First-principles data

r2SCAN+rVV10 run on amorphous silicon oxycarbide with 9% C and no H (modelled as Si42C10O64), reaction Si-C + H2 → Si-H + H-C of one molecule with one Si-C bond, at one 1.98 Å bond picked for a low transition state and for a low product, with the attacked Si bonded to 3 O and 1 C, and the leaving C to 4 Si at angles of 108°, 108° and 120° to the bond (remark: not checked against measurements; the glass is a bond-switching model) finished: energy of the pre-reaction complex relative to the gas-phase molecule and the bare glass = -0.13 eV
rev-vdW-DF2 on r2SCAN+rVV10 geometries run on a-AlN, reaction Al-N + NH3 → Al-NH2 + H-N of one molecule with one Al-N bond, at one 1.86 Å bond picked for a low product, with the attacked Al bonded to 4 N, and the leaving N to 4 Al at angles of 94°, 101° and 139° to the bond (remark: not checked against measurements; a learned potential made the glass; other bonds change too; the search is unsure in glasses with a metal; includes a lasting rearrangement of the glass) finished: energy of the pre-reaction complex relative to the gas-phase molecule and the bare glass = 1.08 eV
r2SCAN on r2SCAN+rVV10 geometries run on hydrogenated amorphous silicon carbonitride (SiCN:H) with 39% H (modelled as Si36N22C28H54), reaction Si-C + H2S → Si-SH + H-C of one molecule with one Si-C bond, at one 1.9 Å bond picked as typical, with the attacked Si bonded to 1 N and 3 C, and the leaving C to 1 H and 3 Si at angles of 104°, 110° and 121° to the bond (remark: not checked against measurements; the glass is a bond-switching model) finished: energy of the pre-reaction complex relative to the gas-phase molecule and the bare glass = 1.27 eV
r2SCAN+rVV10 run on phosphosilicate glass with one P to eight Si (modelled as Si32P4O74), reaction P-O + HCl → P-Cl + H-O of one molecule with one P-O bond, at one 1.57 Å bond picked as typical, with the attacked P bonded to 4 O, and the leaving O to 1 P and 1 Si at an angle of 122° to the bond (remark: not checked against measurements; the glass is a bond-switching model) finished: energy of the pre-reaction complex relative to the gas-phase molecule and the bare glass = -0.47 eV
rev-vdW-DF2 on r2SCAN+rVV10 geometries run on organosilicate glass (SiCOH) with two methyl groups to three Si (modelled as Si27C18O45H54), reaction Si-CH3 + HF → Si-F + CH4 of one molecule with one Si-CH3 bond, at one 1.84 Å bond picked as typical, with the attacked Si bonded to 3 O and 1 C, and the leaving C to 3 H and 1 Si at angles of 110°, 111° and 111° to the bond (remark: not checked against measurements; the glass is a bond-switching model) finished: energy of the pre-reaction complex relative to the gas-phase molecule and the bare glass = -0.41 eV
PBE0-D3(BJ) on r2SCAN+rVV10 geometries run on amorphous SiBCN with 8 at.% H (Si28B24N54C8H10 model), reaction B-N + HF → B-F + H-N of one molecule with one B-N bond, at a 1.46 Å scissile bond chosen as representative, where the attacked boron has 3 N ligands and the leaving nitrogen binds 1 B and 2 Si at 81° and 83° to the bond (remark: not checked against measurements; the glass is a bond-switching model; this glass's gap and easiest reactions may be those of defects) finished: energy of the pre-reaction complex relative to the gas-phase molecule and the bare glass = 0.90 eV
r2SCAN+rVV10 run on a-ZrO2, reaction Zr-O + H2O → Zr-OH + H-O of one molecule with one Zr-O bond, attack on Zr bonded to 6 O, cleaving one typical 2.05 Å bond to O that links 3 Zr, at 99° and 125° to that bond (remark: not checked against measurements; a learned potential made the glass; other bonds change too; the search is unsure in glasses with a metal) finished: energy of the pre-reaction complex relative to the gas-phase molecule and the bare glass = 0.89 eV
r2SCAN+rVV10 run on a-Si2N2O, reaction Si-N + H2 → Si-H + H-N of one molecule with one Si-N bond, single reaction site picked for a low TS: breaking bond 1.77 Å, first shell of attacked Si 4 N, first shell of leaving N 3 Si, angles to the bond at leaving atom 120° and 132° (remark: not checked against measurements; a learned potential made the glass) finished: energy of the pre-reaction complex relative to the gas-phase molecule and the bare glass = 0.54 eV
r2SCAN on r2SCAN+rVV10 geometries run on amorphous SiOCN with 11 at.% H (Si40O40N18C10H14 model), reaction Si-O + H2O → Si-OH + H-O of one molecule with one Si-O bond, site selected as typical, Si–O distance 1.62 Å, first shell of 3 O and 1 N for the attacked Si and 2 Si for the leaving O, Si–O–Si = 120° (remark: not checked against measurements; the glass is a bond-switching model) finished: energy of the pre-reaction complex relative to the gas-phase molecule and the bare glass = -0.46 eV
r2SCAN+rVV10 run on Si36F8O68 model of FSG (SiOF) containing 7 atom % F, reaction Si-O + H2O → Si-OH + H-O of one molecule with one Si-O bond, representative scissile bond of 1.62 Å, attacked Si center 4-fold coordinated by O, departing O 2-fold by Si with a bond angle of 150° (remark: not checked against measurements; the glass is a bond-switching model) finished: energy of the pre-reaction complex relative to the gas-phase molecule and the bare glass = -0.50 eV
r2SCAN on r2SCAN+rVV10 geometries run on organosilicate glass (SiCOH) with CH3/Si = 1/3 (Si30C10O55H30 model), reaction Si-CH3 + NH3 → Si-NH2 + CH4 of one molecule with one Si-CH3 bond, one bond selected for low ETS, r = 1.84 Å, θ(Si–C–X) = 107°/113°/114°, nearest neighbors of attacked Si: 3 O and 1 C, of leaving C: 3 H and 1 Si (remark: not checked against measurements; the glass is a bond-switching model) finished: energy of the pre-reaction complex relative to the gas-phase molecule and the bare glass = 0.17 eV
PBE0-D3(BJ) on r2SCAN+rVV10 geometries run on a-Y2Si2O7, reaction Si-O + H2O → Si-OH + H-O of one molecule with one Si-O bond, one site chosen for a low-lying TS, bond length 1.57 Å, attacked Si neighbors: 4 O, leaving O neighbors: 1 Si + 1 Y, Si–O–Y angle: 139° (remark: not checked against measurements; a learned potential made the glass; other bonds change too; the search is unsure in glasses with a metal; includes a lasting rearrangement of the glass) finished: energy of the pre-reaction complex relative to the gas-phase molecule and the bare glass = -1.04 eV
r2SCAN+rVV10 run on a-SiO2, reaction Si-O + H2O → Si-OH + H-O of one molecule with one Si-O bond, representative scissile bond of 1.63 Å, attacked Si center 4-fold coordinated by O, departing O 2-fold by Si with a bond angle of 142° (remark: not checked against measurements; a learned potential made the glass) finished: energy of the pre-reaction complex relative to the gas-phase molecule and the bare glass = -0.48 eV
r2SCAN+rVV10 run on Si40C44H60 model of a-SiC:H at 42 at% H, reaction Si-Si + HF → Si-F + H-Si of one molecule with one Si-Si bond, one bond selected for low TS energy, r = 2.4 Å, CN(attacked Si) = 3 C + 1 Si, CN(leaving Si) = 3 C + 1 Si, angles to the bond at the leaving atom 96°, 101° and 118° (remark: not checked against measurements; the glass is a bond-switching model) finished: energy of the pre-reaction complex relative to the gas-phase molecule and the bare glass = -0.41 eV
PBE0-D3(BJ) on r2SCAN+rVV10 geometries run on Si32C16O48H32 supercell representing OSG (SiCOH) with one CH2 bridge per three oxygen bridges, reaction Si-C + HCl → Si-Cl + H-C of one molecule with one Si-C bond, one bond selected for low ETS, r = 1.87 Å, θ(Si–C–X) = 108°/108°/120°, nearest neighbors of attacked Si: 2 O and 2 C, of leaving C: 2 H and 2 Si (remark: not checked against measurements; the glass is a bond-switching model) finished: energy of the pre-reaction complex relative to the gas-phase molecule and the bare glass = -0.31 eV
r2SCAN on r2SCAN+rVV10 geometries run on borosilicate glass with four B to 15 Si (modelled as Si30B8O72), reaction Si-O + HF → Si-F + H-O of one molecule with one Si-O bond, at one 1.63 Å bond picked for a low transition state, with the attacked Si bonded to 4 O, and the leaving O to 2 Si at an angle of 133° to the bond (remark: not checked against measurements; the glass is a bond-switching model) finished: energy of the pre-reaction complex relative to the gas-phase molecule and the bare glass = -0.42 eV